Within r2SCAN, GB diffusion of Si in the Σ5 (210)[001] symmetric tilt GB of fcc Cu (remark: this method missed its lab check) is found to have a Q = E_f + Em along [001] (E_f = 0 if no defect must form) of 0.87 eV, a Q = E_f + Em along [1-20] (E_f = 0 if no defect must form) of 1.11 eV, an activation energy in the easiest direction minus the bulk value of -0.95 eV and an activation energy of the triple product sδD_gb minus that of bulk diffusion (easiest direction) of -1.33 eV. gallium diffusion in bulk face-centered cubic gold was studied in RPBE (remark: the same calculation in r2SCAN missed its lab check), where its Q (formation + migration) equals 0.54 eV.